DFT results

1. Mo2BH in I4/mcm: r²SCAN shear modulus μ 138 GPa, elastic modulus 357 GPa
2. ScTiSiP in Pmmn, no. 59: r²SCAN shear modulus μ 73 GPa, elastic modulus 182 GPa
3. TaReB in P-62m, no. 189: GGA-PBE shear modulus μ 175 GPa, elastic modulus 442 GPa
4. ordered Li<sub>4</sub>Sn<sub>0.5</sub>Si<sub>0.5</sub> in P4/m, no. 83: r²SCAN shear modulus μ 17 GPa, elastic modulus 42 GPa
5. ScCoAs in Pnma, no. 62, no spin: r²SCAN shear modulus μ 83 GPa, elastic modulus 211 GPa
6. TlAgS2 in Pna21: r²SCAN+rVV10 shear modulus μ 11.6 GPa, elastic modulus 32.6 GPa
7. ScHfCo6B4 in P6/mmm: r²SCAN shear modulus μ 149 GPa, elastic modulus 371 GPa
8. MgZn2-type W<sub>2</sub>Ni<sub>3</sub>Si: r²SCAN shear modulus μ 160.2 GPa, elastic modulus 405 GPa
9. Ni<sub>2</sub>VAl in Fm-3m, no. 225: r²SCAN shear modulus μ 64.5 GPa, elastic modulus 175 GPa
10. titanite-type CaSi<sub>2</sub>O<sub>5</sub>: r²SCAN shear modulus μ 76.7 GPa, elastic modulus 202 GPa
11. MnNiAs in Pnma: r²SCAN shear modulus μ 40 GPa, elastic modulus 108 GPa
12. GdZn<sub>3</sub> in Pm-3m, no. 221: r²SCAN shear modulus μ 33 GPa, elastic modulus 85 GPa